Within r²SCAN+rVV10, HfMo2SnS8 (P2/m) (at 4 GPa) is found to have a lattice constant a of 5.912 Å, a lattice constant b of 3.419 Å, a lattice constant c of 11.12 Å, a density of 5.508 g/cm³, a mean distance to the nearest neighbour of 2.465 Å and a mean distance from the Hf site to its 6 nearest neighbours of 2.492 Å.
Within hybrid DFT (HSE06), Pb5CdSn2Se8 (Cm) is found to have a calculated smallest direct gap of 0.890 eV.
Y2Ag2MgGa2 (P-1) (P-1-type ordering) was studied in hybrid DFT (HSE06), where its calculated band gap equals 0.00 eV.
Within DFT-PBEsol, TiTa4 (Fmmm) is found to have a density of 14.68 g/cm³, a mean distance to the nearest neighbour of 2.819 Å, a lattice constant a of 3.279 Å, a lattice constant b of 4.605 Å, a lattice constant c of 23.11 Å and a mean distance from the Ta site to its first shell of neighbours of 2.951 Å.